## Zr6N6Te2S [No. 162]
WC results
remark: doubtful: it includes the strain energy of another functional's geometry
mixing energy relative to Zr2N2Te and Zr2N2S in the P-3m1 structure: 43.87 meV/atom

## Zr6N6TeS2 [No. 162]
LDA results
remark: doubtful: it includes the strain energy of another functional's geometry
mixing energy relative to Zr2N2Te and Zr2N2S in the P-3m1 structure: 44.66 meV/atom